First-principles data

Within r2SCAN+rVV10, the (112̄0) face of NiCu₂Al₄ (R3m) (5.5 Å slab) is found to have an E_vac − E_F of 4.4 eV.
Within PW91, the (1 0 0) face of C54 titanium disilicide (3.6 Å slab) is found to have an E_vac − E_F of 3.9 eV. Experiment gives TiSi2 (Fddd) a work function of 4 eV.
Within r²SCAN, the (11-20) surface of HfZrNbN3 (P3m1) (4.8 Å film) is found to have an E_vac − E_F of 3.5 eV.
Within GGA-PBEsol, the (1 1 0) face of MgLiSn (F4̄3m) (6.7 Å slab) is found to have an E_vac − E_F of 3.5 eV.
Within GGA-PBEsol, the (0 0 1) face of K (potassium metal) (Im3̄m) (13.0 Å slab) is found to have an E_vac − E_F of 2.2 eV. Experiment gives K (Im-3m) a work function of 2.2 eV (value at 0 K).
Within optB88-vdW, the (0 1 0) face of Ti₂SiGe (P6̄m2) (3.5 Å slab) is found to have an E_vac − E_F of 4.3 eV.
Within r²SCAN, the (1 1 0) face of rock-salt yttrium monobismuthide (Fm3̄m) (13.2 Å slab) is found to have an E_vac − E_F of 3.8 eV.
Within WC, the (112̄0) face of Pd₂AuSn₂ (P3m1) (4.4 Å slab) is found to have an E_vac − E_F of 4.6 eV.